{"formula": "SiH2CH3 adsorbed on Si-terminated TaSi2(10-12) precovered with 7.9 Br per nm²", "case": "1.53 nm² cell", "xc": "rev-vdW-DF2", "remark": "this method missed its lab check on clean surfaces; the surface itself rearranges; the layer rearranges into a higher form than its reference, and a lower one may exist; the layer has a lower arrangement that the search missed; may include a further rebuilding of the surface", "E_form (ref. CH4(g), SiH4(g), H2(g)) [eV]": 0.52, "ΔΔE_ads vs. clean surface (positive = weaker binding) [eV]": 1.35}